Computed values

formula	theory	computed band gap E_g of SrFI [eV]
bilayer with SrFI on top of Bi₂Te₂Se	HSE06 with r2SCAN's spin-orbit shift	5.42